{"compound": "Sr2SiS4", "space_group": "P21/m", "system": "(001) surface, ending in Sr over S, from the bulk band edges", "method": "r2SCAN meta-GGA", "ionization potential [eV]": 4.5}
{"compound": "LaTmO₃(100) surface", "space_group": "Pnma, no. 62", "system": "terminated by 2 O over LaO, from the bulk band edges", "method": "HSE06 hybrid DFT", "remark": "4f levels left out", "ionization potential [eV]": 6.6}
{"compound": "Gd₂Cu(SO₄)₂(TeO₃)₂(011) surface", "space_group": "P1̄, no. 2", "system": "terminated by half a plane of O over O, half a plane of S, O, half a plane of O and Gd, from the bulk band edges", "method": "r2SCAN meta-GGA", "ionization potential [eV]": 8.6}
{"compound": "Cs₃NaPt₂(CN)₈·3H₂O(010) surface", "space_group": "C2/c, no. 15", "system": "terminated by Cs (out of CsH₂) over Pt₂C₈N₆, 2 N, 2 H (out of CsH₂) and 4 H, from the bulk band edges", "method": "HSE06 hybrid DFT", "ionization potential [eV]": 6.5}
{"compound": "orthorhombic BaSi2", "space_group": "Pnma", "system": "(100) surface, ending in Ba over Si, Ba and 3 Si, from the bulk band edges", "method": "HSE06 hybrid DFT", "ionization potential [eV]": 3.6}
{"compound": "MnHfSb₂O₈(130) surface", "space_group": "Cmmm, no. 65", "system": "terminated by half a plane of Sb over 2 O, from the bulk band edges", "method": "HSE06 hybrid DFT", "ionization potential [eV]": 6.1}
{"compound": "CdSiAsP(110) surface", "space_group": "I2₁2₁2₁, no. 24", "system": "terminated by As over CdSi, from the bulk band edges", "method": "HSE06 hybrid DFT", "ionization potential [eV]": 5.5}
{"compound": "ScSnTaO₆(100) surface", "space_group": "P4₂nm, no. 102", "system": "terminated by 3 O over ScSnTa, from the bulk band edges", "method": "r2SCAN meta-GGA", "ionization potential [eV]": 8.1}